First-principles data

Compound; Space group; Method; Remark; Result
TiFe3CoAu; R3m; GGA-PBEsol; doubtful; E_form -0.2 eV/atom
Nb2Mn3Si; R-3m; WC; -; atomic volume 13 Å^3/atom
HfNbF6; Fm-3m; r²SCAN; doubtful: a missing or small moment may come from starting with too little spin, or none; E_form -3.2 eV/atom
AlFeMn2; P4/mmm; GGA-PBEsol; -; "electronic density of states near the Fermi level (within about 0.2 eV) 0.786 states/eV per atom; average v_F 2.579 10⁵ m/s; electron spin polarization in an energy window around E_F 8.02 %; arithmetic mean of the Voigt and Reuss shear moduli 99.49 GPa; isotropic Young's modulus in the Voigt–Reuss–Hill (VRH) scheme 253.9 GPa; C11 358.9 GPa"